DFT results

formula; method; Eckart-barrier tunneling enhancement factor at the highest saddle point at 100 °C; Eckart-barrier tunneling enhancement factor at the highest saddle point at 200 °C; Eckart-barrier tunneling enhancement factor at the highest saddle point at 300 °C; Eckart-barrier tunneling enhancement factor at the highest saddle point at 400 °C
gas-phase ligand exchange via proton transfer TaI₅ + CH₃CH(CH₃)OH → Ta(CH₃CH(CH₃)O)I4 + HI; ωB97M-V//ωB97X-D3(BJ); 1; 1; 1; 1
the gas-phase ligand exchange MoHCp(CO)3 + Al(CH3)3 → Mo(CH3)Cp(CO)3 + AlH(CH3)2; ωB97M-V//ωB97X-D3(BJ); 1.1; 1; 1; 1